{"compound": "bare NiSi(010), in the setting Pnma, whose b is the shortest axis", "system": "C atom (bonded to H and 2 C, and to Ni of the surface) of intact adsorbed pyrrole, coverage 0.89 per nm²", "method": "r2SCAN ΔSCF on r2SCAN+rVV10 geometries", "remark": "its lab check passed, but had no case like this; the thin slab distorts; the surface is metastable, as it has a lower form", "C 1s binding energy (referenced to the Fermi level, calibrated to one measured line) [eV]": 284.59}
{"compound": "bare monoclinic ZrO2(-111)", "system": "C atom (in C2H5; bonded to 3 H and C) of the adsorbed product of the step ZnEt* → Zn* + Et* (earlier: ZnEt2 dissociates at its bond to Et), coverage 0.75 per nm²", "method": "PBEsol ΔSCF on r2SCAN+rVV10 geometries", "remark": "its lab check passed, but had no case like this; the product may have lower forms", "binding energy E_b of the carbon 1s level with respect to the vacuum level of the surface without adsorbates (calibrated to one measured line) [eV]": 289.36}
{"compound": "amorphous HfO2 with 6.7 OH per nm²", "system": "C atom (in C9H21O3Ti; bonded to 3 H and C; one of 6 alike) of the adsorbed product of the step O-H* + Ti(OiPr)4 → O-Ti(OiPr)3* + iPrOH, coverage 0.84 per nm²", "method": "PBEsol ΔSCF on r2SCAN+rVV10 geometries", "remark": "its lab check passed, but had no case like this; one small patch, and a learned potential made the glass; the product may have lower forms", "binding energy E_b of the carbon 1s level with respect to the vacuum level of the surface without adsorbates (calibrated to one measured line) [eV]": 289.42}
{"compound": "α-cristobalite SiO2(101) with 4.9 single silanols per nm²", "system": "C atom (in CHMnO2; bonded to H and 2 O) of the adsorbed product of the step O-Mn(EtCp)* + HCOOH → O-Mn(O2CH)* + EtCpH (earlier: Mn(EtCp)2 binds at O-H and loses EtCp as EtCpH), coverage 0.61 per nm²", "method": "HSE06 ΔSCF on r2SCAN+rVV10 geometries", "remark": "its lab check passed, but had no case like this; the product may have lower forms; less sure, as electrons probably drifted into a level that the hole pulls down", "binding energy E_b of the carbon 1s level with respect to the vacuum level of the surface without adsorbates (calibrated to one measured line) [eV]": 294.68}
{"compound": "bare Cu(111)", "system": "C atom (bonded to H and C, and to 3 Cu of the surface; one of 2 alike) of intact adsorbed C2H2, coverage 1.14 per nm²", "method": "PBEsol ΔSCF on r2SCAN+rVV10 geometries", "C 1s binding energy (referenced to the Fermi level, calibrated to one measured line) [eV]": 283.80}
{"compound": "pristine (10-10) facet of β-phase Si₃N₄", "system": "C atom (bonded to 3 H and C) of intact adsorbed EtOH, areal coverage of 0.76 per square nanometer", "method": "r2SCAN ΔSCF on r2SCAN+rVV10 geometries", "remark": "its lab check passed, but had no case like this; a bond of the surface opens", "binding energy E_b of the carbon 1s level with respect to the vacuum level of the surface without adsorbates (calibrated to one measured line) [eV]": 291.30}
{"compound": "bare GaN (10-10) substrate", "system": "C atom (bonded to O and 2 C, and to N of the surface) of intact adsorbed hexafluoroacetylacetone (enol), areal coverage of 1.01 per square nanometer", "method": "r2SCAN ΔSCF on r2SCAN+rVV10 geometries", "remark": "its lab check passed, but had no case like this; at best metastable, as a reacted form is lower", "binding energy E_b of the carbon 1s level with respect to the vacuum level of the surface without adsorbates (calibrated to one measured line) [eV]": 292.84}
{"compound": "bare diamond(100) with an (2×1) reconstruction of symmetric dimers", "system": "surface C atom (bonded to 3 C, and to Mo of the adsorbate; level with the adsorbate-free surface's top heavy atom; one of 2 alike) beside intact adsorbed MoO2Cl2, areal coverage of 0.99 per square nanometer", "method": "HSE06 ΔSCF on r2SCAN+rVV10 geometries", "remark": "its lab check passed, but had no case like this; partly dissociated, with a bond stretched by over 18%", "binding energy E_b of the carbon 1s level with respect to the vacuum level of the surface without adsorbates (calibrated to one measured line) [eV]": 289.87, "ΔBE(C 1s) vs. the substrate peak [eV]": -1.13}
{"compound": "pristine am-Al₂O₃ surface", "system": "C atom (bonded to 3 H and N; one of 2 alike) of intact adsorbed SiMe3(NMe2), areal coverage of 0.90 per square nanometer", "method": "HSE06 ΔSCF on r2SCAN+rVV10 geometries", "remark": "its lab check passed, but had no case like this; one small patch, and a learned potential made the glass; at best metastable, as a reacted form is lower", "binding energy E_b of the carbon 1s level with respect to the vacuum level of the surface without adsorbates (calibrated to one measured line) [eV]": 291.82}
{"compound": "hydroxyl-terminated wurtzite ZnO(0001) with bridging OH at a surface density of 5.6 nm⁻²", "system": "C atom (bonded to 3 H and N; C-N 1.45 Å; one of 4 alike) of intact adsorbed HfCp(NMe2)3, areal coverage of 0.92 per square nanometer", "method": "HSE06 ΔSCF on r2SCAN+rVV10 geometries", "remark": "its lab check passed, but had no case like this; the slab has an unscreened polarization field; partly dissociated, with a bond stretched by over 18%; the slab's own field lowers the top's lines by roughly 0.2 eV against the substrate's; a bond of the surface opens", "binding energy E_b of the carbon 1s level with respect to the vacuum level of the surface without adsorbates (calibrated to one measured line) [eV]": 287.80}
{"compound": "bare Cu₂O (111) substrate", "system": "C atom (in C11H19O2; bonded to 3 H and C; one of 6 alike) of reacted 2,2,6,6-tetramethyl-3,5-heptanedione (enol) (split into C11H19O2 (on Cu) and H (on O)), areal coverage of 0.81 per square nanometer", "method": "HSE06 ΔSCF on r2SCAN+rVV10 geometries", "remark": "its lab check passed, but had no case like this; another termination may be more stable; the surface is metastable, as it has a lower form; includes a rearrangement of the slab; other products may be lower", "binding energy E_b of the carbon 1s level with respect to the vacuum level of the surface without adsorbates (calibrated to one measured line) [eV]": 289.81}
{"compound": "clean Ir(111) surface", "system": "C atom (in C2H6Al; bonded to 3 H and Al, and to Ir of the surface) of the adsorbed product of the step AlHMe2 → AlMe2* + H*, areal coverage of 0.98 per square nanometer", "method": "r2SCAN ΔSCF on r2SCAN+rVV10 geometries", "remark": "its lab check passed, but had no case like this; the product may have lower forms", "C 1s binding energy (referenced to the Fermi level, calibrated to one measured line) [eV]": 283.59}
{"compound": "bare Co(0001)", "system": "C atom (bonded to 3 H and N; one of 2 alike) of intact adsorbed HNMe2, coverage 1.19 per nm²", "method": "PBEsol ΔSCF on r2SCAN+rVV10 geometries", "remark": "its lab check passed, but had no case like this", "C 1s binding energy (referenced to the Fermi level, calibrated to one measured line) [eV]": 285.59}
{"compound": "pristine (010) facet of β-phase Ga₂O₃", "system": "C atom (bonded to 3 H and N; 2.6 Å above the adsorbate-free surface's top heavy atom; one of 5 alike) of intact adsorbed HfCp(NMe2)3, areal coverage of 0.73 per square nanometer", "method": "PBEsol ΔSCF on r2SCAN+rVV10 geometries", "remark": "its lab check passed, but had no case like this; the surface is metastable, as it has a lower form; partly dissociated, with a bond stretched by over 18%; a bond of the surface opens", "binding energy E_b of the carbon 1s level with respect to the vacuum level of the surface without adsorbates (calibrated to one measured line) [eV]": 291.31}
{"compound": "bare TiN (100) substrate", "system": "C atom (in C2H5; bonded to 2 H and C, and to Ti of the surface) of the adsorbed product of the step ZnEt2 → ZnEt* + Et*, areal coverage of 0.86 per square nanometer", "method": "PBEsol ΔSCF on r2SCAN+rVV10 geometries", "remark": "its lab check passed, but had no case like this; the product may have lower forms", "C 1s binding energy (referenced to the Fermi level, calibrated to one measured line) [eV]": 283.25}